{"compound": "aluminum nitride AlN", "system": "zirconium at the aluminum position next to carbon at the nitrogen position (Zr_Al–C_N), charge +1, spin 1/2, about C3v symmetry, nucleus: Al with 4 N at 1.89 to 1.90 Å, 2.87 Å from the atom with the most spin", "method": "HSE", "remark": "the isotropic part lacks core polarization", "smallest-magnitude principal value of the ²⁷Al hyperfine tensor [MHz]": 5.95, "aluminum-27 A-tensor principal value ranked second by magnitude [MHz]": 5.95, "largest-magnitude principal value of the ²⁷Al hyperfine tensor [MHz]": 6.97}
{"compound": "sapphire (Al₂O₃)", "system": "tantalum interstitial (Taᵢ), charge 0, spin 1/2, about C1 symmetry, nucleus: Al with 5 O at 1.78 to 2.06 Å, 2.31 Å from the atom with the most spin", "method": "HSE", "remark": "the isotropic part lacks core polarization", "smallest-magnitude principal value of the ²⁷Al hyperfine tensor [MHz]": -17.9, "aluminum-27 A-tensor principal value ranked second by magnitude [MHz]": -20.0, "largest-magnitude principal value of the ²⁷Al hyperfine tensor [MHz]": -21.2}
{"compound": "monoclinic O₂Zr", "system": "nitrogen at the oxygen position next to aluminum at the zirconium position (N_O–Al_Zr), charge -1, spin 1/2, on the O site with 3 Zr at a mean 2.09 Å, about C1 symmetry, nucleus: Al with 5 O at 1.86 to 2.10 Å and 1 N at 2.00 Å, part of the defect, 2.0 Å from the atom with the most spin", "method": "HSE", "remark": "this charge is never the stable one; the isotropic part lacks core polarization", "smallest-magnitude principal value of the ²⁷Al hyperfine tensor [MHz]": -31.9, "aluminum-27 A-tensor principal value ranked second by magnitude [MHz]": -33.3, "largest-magnitude principal value of the ²⁷Al hyperfine tensor [MHz]": -34.3}
{"compound": "cubic diamond (C)", "system": "interstitial carbon next to a substitutional aluminum dopant (Cᵢ–Al_C), charge -2, spin 1/2, about Cs symmetry, nucleus: Al with 5 C at 1.80 to 2.04 Å, part of the defect, 2.4 Å from the atom with the most spin", "method": "HSE", "remark": "the isotropic part lacks core polarization", "smallest-magnitude principal value of the ²⁷Al hyperfine tensor [MHz]": 2.43, "aluminum-27 A-tensor principal value ranked second by magnitude [MHz]": 2.71, "largest-magnitude principal value of the ²⁷Al hyperfine tensor [MHz]": 5.52}
{"compound": "4H-CSi", "system": "boron at the carbon position next to aluminum at the silicon position (B_C–Al_Si), 4H polytype, charge -1, spin 1/2, on the hexagonal site of Si and the quasi-cubic site of C, about Cs symmetry, nucleus: Al with 3 C at 1.96 Å and 1 B at 2.12 Å, part of the defect, 2.12 Å from the atom with the most spin", "method": "HSE", "remark": "the isotropic part lacks core polarization", "smallest-magnitude principal value of the ²⁷Al hyperfine tensor [MHz]": 43.0, "aluminum-27 A-tensor principal value ranked second by magnitude [MHz]": 43.1, "largest-magnitude principal value of the ²⁷Al hyperfine tensor [MHz]": 129}